Task: estimate the BLYP result for a sheet of V2FeO6.
Answer: work function 6.37 eV

Q: What does PBEsol give for an isolated sheet of ordered ReTe₁.₅S₀.₅ (in the W₂Te₃S lattice) (remark: doubtful)?
A: The work function is 4.41 eV.

Task: estimate the PBE result for an isolated sheet of ordered HfTe₁.₅S₁.₅ (in-plane εxx = εyy = +2%).
Answer: work function 4.83 eV

Task: estimate the PBE result for a sheet of WMo3Se12.
Answer: work function 4.97 eV

Q: What does r2SCAN give for an isolated sheet of In₂S₄Zn (in-plane εxx = εyy = +2.4%) (remark: doubtful)?
A: The work function is 4.37 eV.

Q: What does r2SCAN give for an isolated sheet of TaTe₄W (in-plane εxx = εyy = +1.5%)?
A: The work function is 4.99 eV.

Q: What does PBE give for a sheet of PbSnGeTe4 (+0.8% biaxial strain in its plane) (remark: doubtful)?
A: The work function is 5.11 eV.

Q: What does PBE+SOC give for an isolated sheet of Hf₂SSe₇Sn₂?
A: The work function is 5.77 eV.

Task: estimate the HSEsol result for an isolated sheet of ordered ReS₀.₅Se₁.₅ (remark: doubtful: this k-mesh is coarse for a metal).
Answer: work function 4.43 eV

Q: What does WC give for an isolated sheet of NbTe₂ (in the VTe₂ lattice)?
A: The work function is 4.59 eV.

Task: estimate the PW91 result for an isolated sheet of NiO (in-plane εxx = εyy = -2%).
Answer: work function 4.90 eV

Q: What does r2SCAN give for an isolated sheet of AsBrW (in-plane εxx = εyy = -1%)?
A: The work function is 4.51 eV.

Task: estimate the r2SCAN result for an isolated sheet of S₄TaW.
Answer: work function 5.99 eV

Task: estimate the PBEsol result for an isolated sheet of NbPdS₆Ta.
Answer: work function 5.58 eV

Task: estimate the PBE result for an isolated sheet of HfS₂Se₂Sn (remark: doubtful).
Answer: work function 6.05 eV

Task: estimate the r2SCAN result for an isolated sheet of SeSnTe.
Answer: work function 5.47 eV